* ZrO2:Ni (6.25 cat%) in the monoclinic P21/c phase with compensating V_O on 3.12% of sites, fully relaxed, single Zr30Ni2O62 SQS: DFT (PBEsol) (remark: not checked against measurements) shortest edge of the pseudocubic cell 5.133 Å, middle edge of the pseudocubic cell 5.184 Å, longest edge of the pseudocubic cell 5.298 Å
* Hf0.5Zr0.5O2:Mg (9.38 cat%) in the monoclinic P21/c phase with compensating V_O on 4.69% of sites, fully relaxed, single Zr15Hf14Mg3O61 SQS: r2SCAN meta-GGA (remark: not checked against measurements) shortest edge of the pseudocubic cell 5.146 Å, middle edge of the pseudocubic cell 5.155 Å, longest edge of the pseudocubic cell 5.301 Å